First-principles data

compound; space group; case; theory; remark; result
amorphous In-Ga-O with In:Ga = 2:1; -; "In atom (with a share of the trapped electrons; neighbours O at 2.07, 2.13, 2.17 and 2.34 Å; nearest metal Ga at 2.88 Å; 1.51 Å from the defect) at an O vacancy (charge 0; the missing O was bonded to 2 In and 1 Ga; nearest metals In at 1.5 Å, In at 1.8 Å, Ga at 1.9 Å, Ga at 3.5 Å and In at 3.6 Å)"; r2SCAN ΔSCF; "not checked against measurements; a learned potential made the glass"; core-level In 3d binding-energy shift (relative to its element's mean in the defect-free film) -0.66 eV
acetylacetone (Hacac) adsorbed on the Rh(211) surface; -; Hacac: acetylacetone (enol); RPBE//rev-vdW-DF2; the same calculation in rev-vdW-DF2 missed its lab check; "adsorption energy (negative if bound) -0.49 eV; formation energy (against CH4(g), H2O(g) and H2(g)) 5.63 eV"
Mo(NH)F4* → MoNF4* + H* on the Mo/N-terminated β-Mo2N(001) surface; -; -; RPBE//rev-vdW-DF2; this method puts whole depositions too far uphill; reaction energy (each species adsorbed separately) 0.18 eV
reaction [Ru(H2O)6]³⁺ + CH4N2S ⇌ [Ru(CH4N2S)(H2O)5]³⁺ + H2O in aqueous solution; -; ligand, in any protonation state: thiourea; LC-ωPBE-D3(BJ)/SMD//B3LYP-D4 with no outer waters; "the same calculation in ωB97M-V/SMD missed its lab check; the method's mean absolute error on like measurements is 8.8 log units"; log10 of the binding constant at 25 °C 9.8
gaseous Cu(acac)2; -; acac: acetylacetonate; ωB97X-D3(BJ); -; dipole moment 0.00 D
δ-Ni2Si(100) slab in which one Si atom 0.6 Å below the Ni-terminated surface is replaced by B; -; axes b < a < c; BEEF-vdW on rescaled rev-vdW-DF2 geometries; "the same calculation in rev-vdW-DF2 missed its lab check on pure metals; the clean slab may be magnetic"; substitution energy (B taken from gaseous BH3 minus 3/2 H2, Si returned to solid Si) 0.65 eV
EI fragmentation W(CO)4(N2) + e⁻ → [N2]⁺ + W(CO)4 + 2e⁻ (gas phase); -; -; B2GP-PLYP-D3(BJ)//ωB97X-D3(BJ); not checked against measurements; thermochemical threshold energy at 0 K 16.67 eV
the Si adatom on Si-terminated MnP-type PdSi(100); -; ideal cut; r²SCAN; "not checked against measurements; a lower path may exist; another, rearranged cut of this plane is lower; this ideal face wouldn't be stable in equilibrium"; "Vineyard attempt frequency (across [010]) 13 THz; magnitude of the saddle's imaginary frequency (across [010]) 3.3 THz"
W(110) with 8.0×10¹⁴ F/cm² on its terrace; -; etch step *WOF + *F → WOF2(g) (the W is an adatom, and takes F from the terrace), 1.13 nm² cell; rev-vdW-DF2//r2SCAN+rVV10; "not checked against measurements; a higher saddle may lie on the way; other bonds change too; the product is barely a minimum; the saddle may be that of another motion"; reverse barrier (from the adsorbed products) 0.00 eV
cubic gallium(III) antimonide; -; P substituting for Sb (P(Sb)), neutral, 1e20 defects/cm³; r2SCAN + T-matrix and Boltzmann transport; this method missed its lab check; "mean phonon-defect scattering rate from the force-constant change alone (0.5 THz) 0.0065 ns⁻¹; mean phonon-defect scattering rate from the force-constant change alone (1 THz) 0.19 ns⁻¹; mean phonon-defect scattering rate from the force-constant change alone (1.5 THz) 4.8 ns⁻¹; mean phonon-defect scattering rate from the force-constant change alone (2 THz) 27 ns⁻¹; mean phonon-defect scattering rate from the force-constant change alone (3 THz) 0.80 ns⁻¹"
w-SiC with a 180° domain wall on (10-10); -; the zigzag inversion boundary IDB*, at -2% biaxial strain across the polar axis; r²SCAN; not checked against measurements; "wall energy 510.2 mJ/m²; barrier for the whole wall to move one step 1105.2 mJ/m²; change in polarization across the wall 399.5 μC/cm²"
pristine Ru(0001) slab; -; band of the symmetric C-H stretch of CH3 bonded to three Ru (one mode per cell) at the reacting site before the step Me* + H* → CH4 (earlier: CH4 dissociates at a bond to H), 1.0 nm² cell; r2SCAN+rVV10; not checked against measurements; infrared intensity (per cell, field normal to the surface) 0.0 km/mol
sinoite (disilicon dinitride oxide); -; F substituting for O adjacent to a Si vacancy (F(O)–V(Si)), charge -2, spin 1/2, about C1 symmetry, nucleus: F with 1 Si at 1.58 Å, part of the defect, 3.0 Å from the atom with the most spin; HSE06; in a test radical the isotropic part was over 25% off the all-electron value; "isotropic ¹⁹F hyperfine coupling a -7.13 MHz; axial ¹⁹F hyperfine coupling b (A∥ = a + 2b) 3.64 MHz"
hydroxylated HfO2 (monoclinic) (-111), 2.3 terminal + 2.3 bridging OH/nm^2; -; "reaction O-H* + (O)2Hf(C5H5)(NMe2)* → (O)3Hf(C5H5)* + HNMe2 (later ligand exchange; following O-H* + HfCp(NMe2)3 → O-Hf(C5H5)(NMe2)2* + HNMe2 and then O-H* + O-Hf(C5H5)(NMe2)2* → (O)2Hf(C5H5)(NMe2)* + HNMe2; the grafted Hf is bonded to three O of the surface), 1.31 nm² cell"; r2SCAN+rVV10; -; "H-N distance at the transition state (a bond that the reaction forms) 1.44 Å; O-H distance at the transition state (a bond that the reaction breaks) 1.16 Å; Hf-N distance at the transition state (a bond that the reaction breaks, shorter of two) 2.42 Å; Hf-N distance at the transition state (a bond that the reaction breaks, longer of two) 3.23 Å; lower bound on the transition state's imaginary frequency 808 cm-1"
bare Si(100), with buckled dimers (p(2×2)); -; "Pt atom (in C2H6Pt; bonded to 2 C, and to 2 Si of the surface) of reacted Pt(MeCp)Me3 (split into C8H13Pt (on Si) and CH3 (on Si)), coverage 0.85 per nm²"; r2SCAN on r2SCAN+rVV10 geometries; other products may be lower; "Bader charge of Pt (ground state) -0.25 e; Bader charge of Pt (with the core hole, counting its charge) -0.15 e; adsorbate's gain of Bader electrons with the core hole (which overstates the charge transfer) 0.50"
cubic cadmium(II) telluride; No. 216; Co_Cd at the (111) intrinsic stacking fault, charge 0; HSE06 on r2SCAN geometries; not checked against measurements; "segregation energy (on the site nearest the fault plane, negative if bound) 0.014 eV; segregation energy (on the lowest site near the fault, negative if bound) 0.002 eV"
adsorbed CHF3 on rutile TiO2(110) after fluorination to 5.2 terminal plus 5.2 bridging F per nm²; -; coverage 0.87 per nm², intact; HSE06-D3//r2SCAN+rVV10; "not checked against measurements; depends on the slab's thickness; the surface is metastable, as it has a lower form"; adsorption energy (negative if bound) -0.21 eV
ring-to-chain isomerization of adsorbed C6 on Al-terminated Al3Ti(110); -; chain-C6: a chain of bare carbon atoms, ring-C6: a ring of bare carbon atoms; optB88-vdW//rev-vdW-DF2; "the same calculation in rev-vdW-DF2 missed its lab check; the surface itself rearranges"; activation barrier from the adsorbed reactant 1.07 eV
amorphous form of InGaZnO4; -; "O atom (bonded to 1 In, 1 Ga and 2 Zn; 2.65 Å from the defect) at an O vacancy (charge +2; the missing O was bonded to 1 In, 1 Ga and 2 Zn; nearest metals Zn at 1.9 Å, Ga at 2.4 Å, Zn at 2.5 Å, In at 2.6 Å and Ga at 3.4 Å)"; LAK on r2SCAN geometries; "such values missed their lab check; a learned potential made the glass; includes a lasting rearrangement of the glass; the sign means little, as η is near 1"; quadrupole coupling C_Q of ¹⁷O -2.92 MHz
β-Si3N4(0001) surface with OH and NH densities of 6.0 and 6.0 nm⁻², respectively; -; "reaction [C4H12NSi]* + Ru(tmm)(CO)3 → [C4H12NSi]Ru(tmm)(CO)2* + CO (Ru(tmm)(CO)3 = tricarbonyl(trimethylenemethane)ruthenium) at a full inhibitor layer of bis(dimethylamino)dimethylsilane (bound by SiMe2(NMe2)2 + H* → SiC4H12N* + C2H7N; 2.0 per nm²), 1.50 nm² cell, gas at 10 Pa"; transition-state theory on r2SCAN+rVV10; "not checked against measurements; an unconfirmed saddle; the slab has a lower form; with estimated vibrations"; "Arrhenius activation energy of the reaction from the adsorbed state (250 °C) 1.84 eV; log10 of the prefactor of the reaction from the adsorbed state in s⁻¹ (250 °C) 12.9; log10 of the rate constant of the reaction from the adsorbed state in s⁻¹ (250 °C) -4.8; log10 of the reverse rate constant in s⁻¹ (250 °C) 5.8; log10 of the reaction probability per collision (250 °C) -19.9"
bare Co(0001); -; bis(dimethylamino)dimethylsilane adsorbed, 0.84 nm² cell; r2SCAN+rVV10; crowded by its periodic images; "shortest distance from the molecule's N to the surface's Co 2.26 Å; elongation of the molecule's most stretched Si-N bond on adsorption 4 %; net Bader charge of the adsorbed molecule -0.03 e"
CH3C(CH2)CH3(ads) → CH3C(CH)CH3(ads) + H(ads) on the Ir(111) surface; -; -; harmonic transition-state theory on RPBE//rev-vdW-DF2; -; "log10 of the forward rate constant in s⁻¹ (200 °C) 10.2; log10 of the forward rate constant in s⁻¹ (300 °C) 10.7; log10 of the forward rate constant in s⁻¹ (400 °C) 11.0; log10 of the backward rate constant in s⁻¹ (300 °C, per site at unit coverages) 8.3; log10 of the reaction probability per collision from the gas (300 °C) -7.2"
cubic aluminium; No. 225; boron atoms inserted at random interstitial positions, 12.0 per 100 lattice sites, atoms at rest, averaged over directions; LDA + Kubo-Greenwood on PBEsol geometries; not checked against measurements; "residual resistivity 26.6 μΩ cm; residual resistivity per defect concentration 2.2 μΩ cm per % of sites"
fluorinated α-Al2O3(0001), θ(F) = 15.3 nm⁻²; -; ligand transfer F* + SiHCl(CH3)2 → Cl* + SiHF(CH3)2, which hands Cl to a top Al atom (originally bonded to 3 O and 3 F), 1.37 nm² cell; RPBE//r2SCAN+rVV10; "r2SCAN+rVV10 missed its lab check on barriers; a surface atom is also pulled from its site"; "activation barrier (from the adsorbed state) 3.27 eV; transition-state energy (relative to the separated reactants) 3.43 eV; reverse barrier (from the adsorbed products) 1.91 eV; overall barrier (largest rise from any state to a later one, desorption included) 3.43 eV"